Calculated properties

- cyclo-C(CHCH2)CHCHCHCHCH_ads at the Ru(0001) surface: RPBE//rev-vdW-DF2 (remark: the same calculation in rev-vdW-DF2 missed its lab check on binding energies) free energy of adsorption with harmonic vibrational contributions at 200 °C and 10 Pa 0.13 eV, free energy of adsorption with harmonic vibrational contributions at 300 °C and 10 Pa 0.45 eV, free energy of adsorption with harmonic vibrational contributions at 400 °C and 10 Pa 0.76 eV
- H atom transfer from adsorbed AlH(CH3)2 to the Al-terminated Al3Ta(110) surface, leaving Al(CH3)2*: harmonic transition-state theory on r2SCAN+rVV10//rev-vdW-DF2 (remark: the same calculation in rev-vdW-DF2 missed its lab check on barriers) log10 of the forward rate constant in s⁻¹ at 200 °C 6.0, log10 of the forward rate constant in s⁻¹ at 300 °C 7.5, log10 of the forward rate constant in s⁻¹ at 400 °C 8.5, log10 of the reaction probability per gas-surface collision at 300 °C 0.0
- Si(111), with one H on each top Si atom, etch step (*Si)2SiF2 + F2(g) → (*Si)SiF3 + *SiF (F2 breaking the Si-Si back bond; once the site has reacted with 1 HF), 1.15 nm² cell: r2SCAN+rVV10 (remark: not checked against measurements; a ligand bridges two atoms, which the equation doesn't show; other bonds change too) E(product) − E(separated reactants) -5.92 eV
- neutral Ne atom interacting with a neutral Ga atom in vacuum, energetically most favorable electronic state identified: scalar-relativistic r2SCAN highest occupied one-electron energy level at an internuclear separation of 1.6 Å -2.86 eV, highest occupied one-electron energy level at an internuclear separation of 1.8 Å -2.91 eV, highest occupied one-electron energy level at an internuclear separation of 2 Å -2.97 eV, highest occupied one-electron energy level at an internuclear separation of 2.2 Å -3.02 eV, highest occupied one-electron energy level at an internuclear separation of 2.4 Å -3.07 eV, highest occupied one-electron energy level at an internuclear separation of 2.6 Å -3.11 eV
- amorphous In-Ga-Zn oxide (In:Ga:Zn = 4:2:3), In atom (bonded to 5 O; 3.75 Å from the defect) at interstitial H (charge +1; as a hydroxyl; nearest metals Zn at 2.4 Å, In at 2.5 Å, Zn at 2.5 Å, In at 2.6 Å and In at 2.6 Å): LAK on r2SCAN geometries (remark: such values missed their lab check, which had only other elements; a learned potential made the glass; the sign means little, as η is near 1) ¹¹⁵In quadrupolar coupling constant C_Q -173 MHz
- gaseous HfMe(OMe)3: PBE0-D3(BJ) total dipole moment 1.86 D, HOMO energy level -7.14 eV, computed E_gap (HOMO-LUMO) 6.81 eV, zero-point vibrational energy 416.0 kJ/mol, standard absolute molar entropy, 298 K 512 J/(mol K), calculated harmonic wavenumber of the strongest IR absorption band 1224 cm⁻¹
- clean NiAl(110) slab, Mo atom (bonded to 6 C) of intact adsorbed Mo(CO)6, surface coverage 1.08 nm⁻²: RPBE ΔSCF on r2SCAN+rVV10 geometries (remark: its lab check passed, but had no case like this; its calibration, in a metal, may not carry over; at best metastable, as a reacted form is lower; less sure for a transition metal in a compound) Mo 3d5/2 binding energy (referenced to the Fermi level, calibrated to one measured line) 228.58 eV
- 4H-SiC (space group P63mc), interstitial H next to interstitial H, net spin 1 μB at charge -1 and 0 μB at charge -2: DFT (r2SCAN) (remark: one charge is never the lowest (negative U); the pair isn't bound at some charges; other motions may carry the capture; the carrier moves to other atoms on the way, and a lower barrier may exist; such barriers missed their lab check, and real ones can be far lower) Marcus-theory energy barrier to hole capture, initial charge -2 0.18 eV
- product complex for the gas-phase ligand-exchange reaction GaF3 + AlH(CH3)2 → GaHF2 + Al(CH3)2F, multiplicity: singlet: PW6B95-D3(BJ)//ωB97X-D3(BJ) (remark: not checked against measurements) ΔH_298 with respect to the isolated reactants -320.2 kJ/mol
- adsorbate-free (111) surface of CoSi2 with Si/Co/Si as its top three atomic layers, Zr atom (bonded to 3 N and 5 C) of intact adsorbed ZrCp(NMe2)3, surface coverage 0.91 nm⁻²: r2SCAN ΔSCF on r2SCAN+rVV10 geometries (remark: its lab check passed, but had no case like this; its calibration, in a metal, may not carry over; less sure for a transition metal in a compound) Zr 3d5/2 binding energy (referenced to the Fermi level, calibrated to one measured line) 181.06 eV
- Pt5AgSi (space group P4/mmm), r2SCAN structure: DFT (PBEsol) specific Sharvin conductance, (001) plane 0.871 ×10¹⁵ S/m², specific Sharvin conductance, (100) plane 0.915 ×10¹⁵ S/m², specific Sharvin conductance, (110) plane 0.894 ×10¹⁵ S/m², specific Sharvin conductance, (101) plane 0.940 ×10¹⁵ S/m², specific Sharvin conductance, (111) plane 0.891 ×10¹⁵ S/m²
- gas-phase reaction Sn(OiPr)2 → Sn(OH)(OiPr) + propene: ωB97M(2)//PBE0-D3(BJ) (remark: not checked against measurements) ΔH‡ (298 K), one step 254.4 kJ/mol